When Cs2Zn3O4 (C2/c, monoclinic) is calculated with r²SCAN+rVV10, the volume per atom is 16.4 Å³/atom.